Simulation summary

Crystal & Symmetry & Method & Remark & Enthalpy of formation [eV per atom] \\
\hline
ordered Sn₀.₆Si₀.₄ & R3m & r²SCAN+D3(BJ)-ATM & - & 0.14 \\
Fe2CoPt6Ni3 & C2/m & r2SCAN meta-GGA & - & -0.25 \\
RbNiBiF₆ & P3 & r2SCAN meta-GGA & - & -2.55 \\
SrScAu2Ga2 & P-3m1 & MACE-MPA-0 (machine-learned potential) & - & -0.73 \\
Pd₃IrGeSi₃ & R3 & rev-vdW-DF2 & - & -0.38 \\
Be₄IrGa & F4̄3m & MS0 & - & -0.46 \\
Ba₂CaS₃ & P3̄m1 & r2SCAN meta-GGA & - & -2.41 \\
ordered Ba₁.₅Ca₀.₅SnBi & Fmmm & r2SCAN meta-GGA & - & -0.76 \\
ordered Hf₀.₅Zr₀.₅NbSi & I4mm & r2SCAN meta-GGA & - & -0.77 \\
CoPt₂Cu & P4/mmm & WC & doubtful: it includes the strain energy of another functional's geometry & -0.11 \\
KMg₂Cd₂As₃ & R3̄m & DFT-LDA & - & -0.46 \\
BaSrLaTaO6 & Cm & optB88-vdW & - & -3.51 \\
Ag₄Au₄Ge & I4/mmm & optB88-vdW & doubtful: it includes the strain energy of another functional's geometry & 0.00 \\
CuNiSn₄ & P4/mmm & DFT (PBEsol) & - & -0.12 \\
CaMnSe₂O₈ & C2/m & r2SCAN meta-GGA & - & -1.49 \\
Sc₂SeP & R3̄m & r2SCAN meta-GGA & - & -1.87 \\